Simulation summary

1. amorphous HfO2 with 6.7 OH/nm², bis(ethylcyclopentadienyl)ruthenium adsorbed on a full inhibitor layer of ethanol (bound by EtOH + OH* → C2H5O* + H2O; 5.9 per nm²), less one molecule per cell,, supercell area of 1.19 nm²: optB88-vdW//r2SCAN+rVV10 (remark: not checked against measurements; one patch of a glass that a learned potential made) adsorption energy for molecular (undissociated) adsorption, negative if favourable -1.16 eV
2. amorphous Ta2O5 with 4.7 OH per nm², (cyclopentadienyl)tris(dimethylamido)hafnium adsorbed, 1.27 nm² cell: optB88-vdW//r2SCAN+rVV10 (remark: not checked against measurements; one patch of a glass that a learned potential made; the slab has a lower form) adsorption energy for molecular (undissociated) adsorption, negative if favourable -2.04 eV
3. clean Cu(111), tricarbonyl(trimethylenemethane)ruthenium adsorbed on a full inhibitor layer of 1-hexyne (bound by BuCCH → C6H9* + ½ H2; 6.1 per nm²), less one molecule per cell,, supercell area of 1.48 nm²: optB88-vdW//r2SCAN+rVV10 (remark: not checked against measurements) adsorption energy for molecular (undissociated) adsorption, negative if favourable -0.65 eV
4. clean Pt(111), MoO2Cl2 adsorbed on a full inhibitor layer of trimethoxy(propyl)silane (bound by Si(nPr)(OMe)3 → SiC6H15O3* + ½ H2; 1.8 per nm²), supercell area of 1.67 nm²: r2SCAN+rVV10 (remark: not checked against measurements) adsorption energy for molecular (undissociated) adsorption, negative if favourable -0.59 eV
5. methylated amorphous SiO2 (a model of SiOCH), with 2.8 Si-CH3 and 1.4 OH per nm², bis(2,4-dimethylpentadienyl)ruthenium adsorbed, 1.45 nm² cell: HSE06-D3(BJ)//r2SCAN+rVV10 (remark: not checked against measurements; one patch of a glass that a learned potential made; the slab may have a lower form) adsorption energy for molecular (undissociated) adsorption, negative if favourable -1.01 eV
6. clean W(110), MoCl5 adsorbed on a full inhibitor layer of pyridine (bound by pyridine → C5H4N* + ½ H2; 4.7 per nm²), less one molecule per cell,, supercell area of 1.48 nm²: optB88-vdW//r2SCAN+rVV10 (remark: not checked against measurements; the inhibitors move aside, over an unknown barrier) adsorption energy for molecular (undissociated) adsorption, negative if favourable -4.13 eV
7. clean Ru(0001), dichlorobis(cyclopentadienyl)hafnium adsorbed on a full inhibitor layer of butanethiol (bound by BuSH → C4H9S* + ½ H2; 5.7 per nm²), supercell area of 1.57 nm²: rev-vdW-DF2//r2SCAN+rVV10 (remark: not checked against measurements) adsorption energy for molecular (undissociated) adsorption, negative if favourable -0.50 eV
8. clean TiN(100), bis(tert-butylimido)bis(dimethylamido)molybdenum adsorbed on a full inhibitor layer of acetic acid (bound by AcOH → C2H3O2* + ½ H2; 5.6 per nm²), less one molecule per cell,, supercell area of 1.78 nm²: r2SCAN+rVV10 (remark: not checked against measurements) adsorption energy for molecular (undissociated) adsorption, negative if favourable -1.14 eV
9. disordered RuO2 layer on Ru(0001), with 3.8 OH per nm² (a model of ruthenium's native oxide), tetrakis(dimethylamido)hafnium adsorbed on a full inhibitor layer of (dimethylamino)trimethylsilane (bound by SiMe3(NMe2) + H* → SiC3H9* + C2H7N; 2.5 per nm²), supercell area of 1.57 nm²: optB88-vdW//r2SCAN+rVV10 (remark: not checked against measurements; its electronic state is in doubt; one patch of a glass that a learned potential made) adsorption energy for molecular (undissociated) adsorption, negative if favourable -0.92 eV
10. clean TiSi2(001) with the C54 structure, MoO2Cl2 adsorbed, supercell area of 1.57 nm²: optB88-vdW//r2SCAN+rVV10 (remark: not checked against measurements; the slab has a lower form) adsorption energy for molecular (undissociated) adsorption, negative if favourable -5.22 eV
11. amorphous Al2O3 with 7.2 OH/nm², Mo(CO)6 adsorbed on a full inhibitor layer of 1-octanethiol (bound by OctSH + OH* → C8H17S* + H2O; 4.5 per nm²), less one molecule per cell,, supercell area of 1.11 nm²: optB88-vdW//r2SCAN+rVV10 (remark: not checked against measurements; one patch of a glass that a learned potential made; the slab has a lower form) adsorption energy for molecular (undissociated) adsorption, negative if favourable -0.61 eV
12. amorphous TiO2 with 4.1 OH/nm², MoCl5 adsorbed on a full inhibitor layer of aniline (bound by aniline + OH* → C6H6N* + H2O; 2.7 per nm²), less one molecule per cell,, supercell area of 1.46 nm²: optB88-vdW//r2SCAN+rVV10 (remark: not checked against measurements; one patch of a glass that a learned potential made) adsorption energy for molecular (undissociated) adsorption, negative if favourable -1.83 eV
13. amorphous MoO3 slab with a surface OH density of 4.1 per nm², modeling the native oxide on molybdenum, tetrakis(dimethylamido)hafnium adsorbed on a full inhibitor layer of butanethiol (bound by BuSH + OH* → C4H9S* + H2O; 4.1 per nm²), less one molecule per cell,, supercell area of 1.46 nm²: rev-vdW-DF2//r2SCAN+rVV10 (remark: not checked against measurements; one patch of a glass that a learned potential made) adsorption energy for molecular (undissociated) adsorption, negative if favourable -0.87 eV
14. hydroxylated monoclinic ZrO2(-111) facet bearing 4.5 bridging OH groups per square nanometer, tetrakis(dimethylamido)hafnium adsorbed on a full inhibitor layer of butylphosphonic acid (bound by BuPO3H2 + OH* → PC4H10O3* + H2O; 4.5 per nm²), less one molecule per cell,, supercell area of 1.33 nm²: rev-vdW-DF2//r2SCAN+rVV10 (remark: not checked against measurements; the reference layer relaxed to a lower form) adsorption energy for molecular (undissociated) adsorption, negative if favourable -0.79 eV
15. a-Si3N4 with 4.3 NH2/nm² and 4.3 NH/nm², trichloro(cyclopentadienyl)hafnium adsorbed on a full inhibitor layer of acetylacetone (enol) (bound by Hacac + NH2* → C5H7O2* + NH3; 3.4 per nm²), supercell area of 1.16 nm²: ωB97M-V//r2SCAN+rVV10 (remark: not checked against measurements; one patch of a glass that a learned potential made; the slab has a lower form) adsorption energy for molecular (undissociated) adsorption, negative if favourable -1.18 eV
16. clean Mo(110), MoO2Br2 adsorbed on a full inhibitor layer of aniline (bound by aniline → C6H6N* + ½ H2; 2.6 per nm²), less one molecule per cell,, supercell area of 1.54 nm²: optB88-vdW//r2SCAN+rVV10 (remark: not checked against measurements; its electronic state is in doubt) adsorption energy for molecular (undissociated) adsorption, negative if favourable -5.17 eV
17. (3 NH2 + 1 NH3) per 4 top Al atoms on AlN(0001), methoxo(methyl)bis(methylcyclopentadienyl)hafnium adsorbed, supercell area of 1.00 nm²: r2SCAN+rVV10 (remark: not checked against measurements; the polar slab has an unscreened field) adsorption energy for molecular (undissociated) adsorption, negative if favourable -0.82 eV
18. a-Si2N2O with NH2, OH and NH surface densities of 1.7, 3.4 and 3.4 nm⁻², bis(ethylcyclopentadienyl)ruthenium adsorbed, supercell area of 1.18 nm²: HSE06-D3(BJ)//r2SCAN+rVV10 (remark: not checked against measurements; one patch of a glass that a learned potential made; the slab has a lower form) adsorption energy for molecular (undissociated) adsorption, negative if favourable -1.05 eV